r2SCAN+rVV10 gives ZrSiSb in P4/nmm a ΔEf of -0.66 eV per atom.
r²SCAN gives AgThTeF3 in R3m a ΔEf of -2.73 eV per atom.
r2SCAN+rVV10 gives PdSi3P4 in I-42m a ΔEf of -0.25 eV per atom.
r²SCAN gives Sr3PbS4 in Pm-3m a ΔEf of -2.02 eV per atom.
r²SCAN predicts that NiPS in Pmn21 has a ΔEf of -0.42 eV per atom.
r²SCAN gives ZnOsTc2 in Fm-3m a ΔEf of 0.27 eV per atom.
Measurements on PbI2 (P-3m1) find a formation enthalpy of -175.48 kJ/mol (298 K). r2SCAN+rVV10 gives 6R-plumbous iodide a ΔEf of -0.73 eV per atom.
r2SCAN+rVV10 predicts that Ba2HfTe2Se2 in Pbam has a ΔEf of -1.83 eV per atom.